Simulation summary

Crystal, Symmetry, Functional, Splitting of the top two valence bands [eV]
cubic LiScCoSb, "F-43m, #216", r²SCAN, 0.24
triclinic ordered Ba2Sr0.25Ca0.75WO6, "P-1, #2", r²SCAN, 0.00
tetragonal SrCaOTe, "P4/nmm, #129", r²SCAN, 0.01
monoclinic Zn3OF4, "Cc, #9", r²SCAN, 0.04
orthorhombic In2Te2S, "Imm2, #44", r2SCAN+rVV10, 0.00
pyrite-type CdS2, -, r²SCAN, 0.00
K4ZnP2S8, P-1, r2SCAN+rVV10, 0.08
Ca4N2S, Cmcm, r²SCAN, 0.00
monoclinic C13H23ClO, "P21, #4", r2SCAN+rVV10, 0.00
NaY(SO4)2, P21/m, r²SCAN, 0.00
monoclinic FrSeO2F, "P21/m, #11", r²SCAN, 0.02
La2O2ICl, P4mm, r²SCAN, 0.00
trigonal HfZr2Se6, "P-3m1, #164", r2SCAN+rVV10, 0.00
LuGaO3, P63/mmc, r²SCAN, 0.42
tetragonal Sc2Ti2O5S2, "I4/mmm, #139", r²SCAN, 0.00
monoclinic BaCaB2O5, "P21/c, #14", r²SCAN, 0.00
Pm2TbIn3Se6, C2/m, r2SCAN+rVV10, 1.59
triclinic CsPaCl14, "P1, #1", r2SCAN+rVV10, 0.05
Cs2LiRh3F12, R-3m, r²SCAN, 0.01
rhombohedral CaAg2(CO3)2, "R-3, #148", r²SCAN, 0.02
monoclinic CuPS3, "C2/m, #12", r²SCAN, 0.19
CdGa2Se3S, P1, r2SCAN+rVV10, 0.00
SrCa2AsN, P4/mmm, r²SCAN, 0.12
tetragonal K2LiSbO4, "I-4, #82", r²SCAN, 0.00
hexagonal CsMgCl3, "P63/mmc, #194", r2SCAN+rVV10, 0.10
trigonal SrCd(SO4)2, "P-3, #147", r²SCAN, 0.00
orthorhombic KCuZrSe3, "Cmcm, #63", r²SCAN, 0.23
rhombohedral Bi2MgTiO6, "R3, #146", r²SCAN, 0.08
trigonal BaGaSnH, "P3m1, #156", r²SCAN, 0.00
rhombohedral NaPaAs2, "R-3m, #166", r2SCAN+rVV10, 0.28
monoclinic RbTeSe, "C2, #5", r2SCAN+rVV10, 0.15
Cu2ZrSe2S, C2/m, r²SCAN, 0.08